HSE06-D3(BJ) on r2SCAN+rVV10 geometries gives a HfSe$_2$-supported HfSSe layer (Se-Hf-S bottom to top) in the registry halfway between AbC AbC and AbC BcA (anion positions in capital letters, lowest plane first, strained to remove the lattice mismatch) (remark: not checked against measurements) an electrostatic potential of the top vacuum region relative to the bottom one of 63.6 mV.

rev-vdW-DF2 gives a HfS$_2$-supported PtSSe layer (Se-Pt-S bottom to top) in AbC AbC registry (anion positions in capital letters, lowest plane first, strained to remove the lattice mismatch) (remark: not checked against measurements) an electrostatic potential of the top vacuum region relative to the bottom one of -718.3 mV, an ω$_{shear}$ (rigid layers) of 17.2 cm-1 and a layer-breathing phonon frequency with the layers treated as rigid of 28.9 cm-1.

optB86b-vdW predicts that a bilayer of BiTeCl (Te-Bi-Cl from the bottom) midway between AbC AcB and AbC BaC stacking (atomic planes listed from the bottom, A/B/C for anions and a/b/c for cations) (remark: not checked against measurements) has an electrostatic potential of the top vacuum region relative to the bottom one of -1966.4 mV.

optB86b-vdW predicts that a bilayer of GaSe-type In2SSe (S-In-In-Se from the bottom) in AbbA CbbC stacking (atomic planes listed from the bottom, A/B/C for anions and a/b/c for cations) (remark: not checked against measurements) has an electrostatic potential of the top vacuum region relative to the bottom one of 404.4 mV, an ω$_{shear}$ (rigid layers) of 14.9 cm-1 and a layer-breathing phonon frequency with the layers treated as rigid of 23.6 cm-1.

rev-vdW-DF2 predicts that a bilayer of SnSSe (Se-Sn-S from the bottom) on GaSe midway between AbbA BaC and AbbA CbA stacking (sites lettered from the bottom, anions in capitals, strained to a common lattice) (remark: not checked against measurements) has an electrostatic potential of the top vacuum region relative to the bottom one of -414.9 mV.

HSE06-D3(BJ) on r2SCAN+rVV10 geometries predicts that the CdCl$_2$ (top)/HfSe$_2$ (bottom) bilayer with antiparallel alignment and AbC AcB stacking (anion positions in capital letters, lowest plane first, strained to remove the lattice mismatch) (remark: not checked against measurements) has an electrostatic potential of the top vacuum region relative to the bottom one of 42.7 mV.

optB86b-vdW predicts that SnSSe (S-Sn-Se from the top) on ZrS$_2$ halfway between AbC AcB and AbC BaC stacking (anion positions in capital letters, lowest plane first, strained to remove the lattice mismatch) (remark: not checked against measurements) has an electrostatic potential of the top vacuum region relative to the bottom one of -252.1 mV.

rev-vdW-DF2 predicts that parallel CdI$_2$-type ZnBr$_2$-on-SnSe$_2$ bilayer, AbC BcA stacked (anion positions in capital letters, lowest plane first, strained to remove the lattice mismatch) (remark: not checked against measurements) has an electrostatic potential of the top vacuum region relative to the bottom one of 99.9 mV, an ω$_{shear}$ (rigid layers) of 12.4 cm-1 and a layer-breathing phonon frequency with the layers treated as rigid of 26.7 cm-1.

rev-vdW-DF2 predicts that a bilayer of H-WSeTe (Se-W-Te from the bottom) on H-WSeTe (Te-W-Se from the bottom) in AbA BcB stacking (atomic planes listed from the bottom, A/B/C for anions and a/b/c for cations) (remark: not checked against measurements) has an electrostatic potential of the top vacuum region relative to the bottom one of -72.3 mV, an ω$_{shear}$ (rigid layers) of 14.8 cm-1, a layer-breathing phonon frequency with the layers treated as rigid of 24.9 cm-1, a splitting between the two highest valence bands at K of 77 meV and a difference in mean electrostatic potential at the atomic sites (upper layer minus lower) of -71.3 mV.

optB86b-vdW gives monolayer HfSSe on monolayer SnS$_2$, S-Hf-Se from the bottom, in AbC CbA stacking (anion positions in capital letters, lowest plane first, strained to remove the lattice mismatch) (remark: not checked against measurements) an electrostatic potential of the top vacuum region relative to the bottom one of -64.6 mV.